formula  symmetry  method  g(EF) [per eV per atom]
Zr₆NiZn₂  P6̄2m  DFT-r2SCAN  0.92
Y12Fe5C15  P-62m  DFT-r2SCAN  0.27
CuZn₂Ga  Pmmn  DFT-r2SCAN  0.22
V₂RuPt₈  C2/m  DFT-r2SCAN  0.87
NpCo2  R3m  DFT-r2SCAN  1.23
Pd₃Cu₂Au₄  C2/m  DFT-r2SCAN  0.32
Ca₂AuTe  Cmcm  r²SCAN+rVV10  0.41
LaRh₂Ga₃  Cmcm  DFT-r2SCAN  0.48